Computed values

According to DFT (PBEsol), orthorhombic NbIr2RuO8 (Cmmm) has a DOS within ~0.4 eV of E_F of 0.399 states/eV per atom. At the DFT (PBE) level, BaSrPbSnO6 (P3m1) shows a directionally averaged hole effective mass (harmonic mean) of 2.480 m0. At the DFT (PBEsol) level, monoclinic Ni3PtGe2Si2 (Pm) (under uniaxial strain of +3% in the [001] direction) shows a volume per atom of 13.4 Å³/atom. According to rVV10, orthorhombic ordered GeS0.5Se0.5 (Amm2) has a ΔE_f of -0.30 eV atom⁻¹. At the DFT (PBEsol) level, hexagonal K3Cl2Br (P-6m2) (P-6m2 atomic arrangement with 19% mixed pairs) (remark: doubtful: it includes the strain energy of another functional's geometry) shows a ΔE_f of -1.90 eV atom⁻¹. According to DFT-LDA, monoclinic ordered Sc0.5In0.25Al0.25N (P2/m) has a bulk modulus B_0 of 226 GPa. According to DFT (PBE), trigonal InY2N3 (P-3m1) (under uniaxial strain of -2% in the [0001] direction) has a volume per atom of 14.0 Å³/atom. At the DFT (r2SCAN) level, monoclinic Sb2RuFeO6 (C2/m) (under 20 GPa) (remark: doubtful) shows a largest on-site spin moment of 2.090 μB.